Calculated properties

Formula	Symmetry	Case	Functional	Mean distance from B to 3 O neighbours (for the defect's B) [Å]	Mean distance from Li to 2 O neighbours (for the defect's Li) [Å]
MgO	Fm-3m	B on Mg's site next to Li on Mg's site, charge 0, Cs symmetry	RPBE at r²SCAN's lattice	1.417	1.990